First-principles data

(001) stannite-type CZGeS surface | r²SCAN+rVV10 | semilocal electron affinity 3.98 eV | semilocal ionisation energy 4.78 eV
BaSrZnP2 (space group Cmc21), (130) surface | r²SCAN+rVV10 | semilocal electron affinity 1.85 eV | semilocal ionisation energy 2.75 eV
(110) Zn₃Ta₂O₈ surface (space group C2/c) | r²SCAN+rVV10 | semilocal electron affinity 3.45 eV | semilocal ionisation energy 7.72 eV
(001) LaWBO₆ surface (space group P2₁) | r²SCAN+rVV10 | semilocal electron affinity 4.95 eV | semilocal ionisation energy 9.32 eV
(201̄) silicon(IV) oxide surface (space group Cm) | r²SCAN+rVV10 (remark: from the mean of two faces 0.6 eV apart) | semilocal electron affinity 2.73 eV | semilocal ionisation energy 9.03 eV [measured: SiO2 (amorphous): electron affinity = 0.9 eV (298 K), ionisation energy = 9.4 eV]
(110) magnesium polonide surface (space group F4̄3m) | r²SCAN+rVV10 | semilocal electron affinity 3.91 eV | semilocal ionisation energy 5.66 eV
(100) dilead trioxide surface (space group P2₁/c) | r²SCAN+rVV10 | semilocal electron affinity 4.18 eV | semilocal ionisation energy 5.60 eV
(112̄0) InAlS₃ surface (space group P6₁) | r²SCAN+rVV10 | semilocal electron affinity 3.90 eV | semilocal ionisation energy 6.76 eV
MgAl2SiN4 (space group I-42m), (110) surface | DFT-r2SCAN (remark: from the mean of two faces 0.8 eV apart) | semilocal electron affinity 2.30 eV | semilocal ionisation energy 6.10 eV
(110) Ag₂HgSnSe₃S surface (space group Cm) | r²SCAN+rVV10 (remark: a learned potential puts a cut that couldn't be used 0.07 J/m² lower) | semilocal electron affinity 5.27 eV | semilocal ionisation energy 5.36 eV
(100) Hg₄BeSe₅ surface (space group I4̄) | r²SCAN+rVV10 (remark: about 0.3 eV more on a face of like energy) | semilocal electron affinity 5.11 eV | semilocal ionisation energy 5.30 eV
(100) rock-salt lead monotelluride surface (space group Fm3̄m) | r²SCAN+rVV10 | semilocal electron affinity 3.80 eV | semilocal ionisation energy 4.82 eV [measured: PbTe (Fm-3m): electron affinity = 4.7 eV, ionisation energy = 5 eV (photoemission threshold)]
CuAlTeS (space group Cc), (010) surface | r²SCAN+rVV10 | semilocal electron affinity 3.56 eV | semilocal ionisation energy 5.38 eV
(112) CrVO4-type indium orthophosphate surface | r²SCAN+rVV10 | semilocal electron affinity 4.99 eV | semilocal ionisation energy 8.34 eV
(101̄4) MgZrN₂ surface (space group R3̄m) | r²SCAN+rVV10 | semilocal electron affinity 2.95 eV | semilocal ionisation energy 4.38 eV
Li2HfTeO6 (space group R3), (11-20) surface | r²SCAN+rVV10 (remark: a learned potential puts a cut that couldn't be used 0.18 J/m² lower) | semilocal electron affinity 4.18 eV | semilocal ionisation energy 8.18 eV